Calculations on an O atom (bonded to 1 In, 1 Ga and 1 Zn; 2.68 Å from the defect) at interstitial H (charge -1; as a hydroxyl; nearest metals Ga at 2.4 Å, Zn at 2.6 Å, In at 2.6 Å, Ga at 3.0 Å and Ga at 3.1 Å) in amorphous InGaZnO4 of low density (4.75 g/cm³) with r²SCAN (remark: such values missed their lab check; a learned potential made the glass; metals trap two of the electrons, and in HSE06 such forms are almost never as stable as charge +1; includes a lasting rearrangement of the glass) yield a C_Q(¹⁷O) of 5.07 MHz and a quadrupolar asymmetry of 0.46.